Calculated properties

With GGA-PBE, we obtain for a (100)-oriented Co6 Ir1 surface (C2/m, no. 12) (12.4 Å thick film) (remark: doubtful: it includes the strain energy of another functional's geometry) a surface energy of 2.54 J/m2.
With GGA-PBEsol, we obtain for neutral hydrogen in an interstitial position (H_i) in Ge1 O6 Si2 (C2, no. 5) (36-atom supercell) a max. displacement of host atoms of 0.552 angstrom.
Calculations on Ge3 N8 Si3 (R-3m, no. 166) with revPBE+D3 yield an average electron effective mass of 0.35 m0.
Calculations on a (110)-oriented Ca2 Mn1 O8 Ti2 surface (C2/m, no. 12) (15.6 Å thick film) with r²SCAN (remark: doubtful: it includes the strain energy of another functional's geometry) yield a surface energy of 1.04 J/m2.
With GGA-PBEsol, we obtain for a neutral arsenic antisite on the indium site (As_In) in a sheet of As1 Cl1 In1 Lu1 (supercell size: 36 atoms, reference: pure elements) an E_f of 1.26 eV.
Calculations on a (10-10)-oriented potassium hexafluoroplatinate surface (P-3m1, no. 164) (5.1 Å thick film) with r²SCAN (remark: doubtful: it includes the strain energy of another functional's geometry) yield a surface energy of 0.25 J/m2.
With r²SCAN, we obtain for a (110)-oriented cubic trisodium bismuthide surface (13.4 Å thick film) an electron affinity χ of 3.43 eV.
With GGA-PBE, we obtain for a carbon dopant on a nitrogen site (C_N) (site 4 of 4) in Al1 Ga1 In2 N4 (Pm, no. 6) (1 out of 16) a length of lattice vector a of 5.493 angstrom, a lattice parameter b of 3.357 angstrom, a c lattice constant of 5.864 angstrom, a doped-site bond distance d_avg, averaged over the 4 nearest neighbours of 2.101 angstrom and a relative change in mean atomic volume of 0.622 %.
With RPBE, we obtain for the (110) surface of W (Im-3m) (4.5 Å film) (remark: doubtful: it includes the strain energy of another functional's geometry) a surface energy of 2.94 J/m2. In the lab, W (Im-3m) shows a mean surface energy of 2.9 J/m².
With GGA-PBE, we obtain for dinickel boride (I4/mcm, no. 140) (remark: doubtful: it includes the strain energy of another functional's geometry) an enthalpy of formation of -0.28 eV per atom. In the lab, it shows a formation enthalpy of -63.8 kJ/mol (tetragonal, 298 K).
Calculations on a (100)-oriented Al2 Ga2 In1 Sb5 surface (Imm2, no. 44) (4.5 Å thick film) with GGA-PBE yield a mean nearest-neighbour (NN) spacing of 2.661 angstrom, a distance between the top and bottom atomic planes of the slab of 3.006 angstrom and a min. internuclear distance of 2.637 angstrom.
Calculations on a (110)-oriented C2 Nb1 Ta1 surface (P4/mmm, no. 123) (11.2 Å thick film) with GGA-PBEsol yield a work function Φ of 3.64 eV.
With GGA-PBE, we obtain for a (110)-oriented 3C-carborundum surface (F-43m, no. 216) (film thickness: 7.8 Å, termination: H) a γ (relative to bulk and molecular H2) of -0.081 J/m2.
Calculations on tantalum disulphide (R-3m, no. 166) with PBE+D3(BJ) yield a length of lattice vector a of 3.328 angstrom, a c lattice constant of 35.20 angstrom, a volumetric mass density of 7.229 g/cc, a mean nearest-neighbour (NN) spacing of 2.466 angstrom and an average interlayer spacing of 5.867 angstrom. As measured, it has a = 3.32 Å (γ, C19 type, X-ray diffraction). As measured, TaS2 (phase not stated) has a density of 6.86 g/cm³.
With GGA-PBE, we obtain for a nitrogen dopant on an oxygen site (N_O) in lithium chromite (C2/m, no. 12) (1 out of 16) an energy of substitution of 3.46 eV.
With PBE+D3(BJ), we obtain for an ultrathin sheet of Be1 C1 Si1 Te1 (R3m, no. 160) (1 monolayer) a density of states within about 0.2 eV of the Fermi energy of 0.178 states/eV per atom.
With optB88-vdW, we obtain for LaNbN2Cl2 (R3m) (remark: doubtful) a hole conductivity effective mass (directional harmonic mean) of 2.886 m0.
With MACE-MPA-0 (machine-learned potential), we obtain for N substituting for C (next to 4 Si) in NbSiC2 (P3m1) (1 in 16) an energy of substitution of -1.32 eV.
Calculations on Al4 Hf1 O10 Zr1 (Amm2, no. 38) with mBJ yield an average electron effective mass of 4.55 m0.
With r²SCAN, we obtain for Al6 As1 P1 Sb4 (Pm, no. 6) an average nearest-neighbor distance around As (CN = 4) of 2.512 angstrom and an average nearest-neighbor distance around Sb (CN = 4) of 2.647 angstrom.
Calculations on an ultrathin sheet of Ga1 In5 Se3 Te3 (Cm, no. 8) (2-layer stack) with vdW-DF-C09 yield a calculated band-gap energy of 1.00 eV.
Calculations on a neutral Al vacancy (4-fold site) in ScAl3C3 (P63/mmc) (42-atom cell) with HSEsol (remark: doubtful: the moment doesn't fit the electron count, so bands are partly filled on this k-mesh) yield a net spin magnetization integrated over the cell of 1.667 μB and a highest spin magnetic moment among all atomic sites of 0.233 μB.
With GGA-PBE, we obtain for a (100)-oriented Pt2 Si2 Y1 surface (P4/nmm, no. 129) (4.2 Å thick film) a density of states within about 0.2 eV of the Fermi energy of 0.574 states/eV per atom.
Calculations on a sheet of NbWTe4 with GGA-PBEsol yield an enthalpy of formation of -0.15 eV per atom.
Calculations on a sheet of W2MoReSe7S with GGA-PBEsol (remark: doubtful) yield a work function Φ of 3.76 eV.
With GGA-PBEsol, we obtain for an antimony dopant on a tellurium site (Sb_Te) (next to 3 Ti) in a sheet of Pt1 Se2 Te2 Ti1 (1 out of 8) an energy of substitution of 0.71 eV.
With MACE-MPA-0 (machine-learned potential), we obtain for neutral lithium in an interstitial position (Li_i) in β-tritin tetranitride (28-atom cell, N-rich growth conditions) an E_f of -0.96 eV.
With GGA-PBE, we obtain for a neutral Li interstitial in LiAgTaNbO6 (C2) (30-atom cell, from the pure elements) an E_f of -0.66 eV.
Calculations on an ultrathin sheet of alpha-tin(II) oxide (1 monolayer) with LDA yield a VBM depth below vacuum of 5.63 eV. As measured, SnO (P4/nmm) has an ionisation energy of 4.65 eV (film, p-type, measured in air, photoelectron spectroscopy in air).
Calculations on an ultrathin sheet of boron nitride (P-6m2, no. 187) (2-layer stack) with r2SCAN+rVV10 (remark: doubtful) yield an electron affinity χ of 1.02 eV. As measured, BN (cubic, F-43m) has an electron affinity of -0.3 eV.
With GGA-PBE, we obtain for As2 Cd1 K1 Y1 (Cmc21, no. 36) (remark: doubtful: it includes the strain energy of another functional's geometry) an enthalpy of formation of -0.72 eV per atom.
Calculations on the (0001) surface of corundum-type In2O3 (R-3c) (7.4 Å film) with GGA-PBE yield a mean nearest-neighbour (NN) spacing of 2.089 angstrom, a distance between the top and bottom atomic planes of the slab of 4.965 angstrom and a min. internuclear distance of 2.010 angstrom.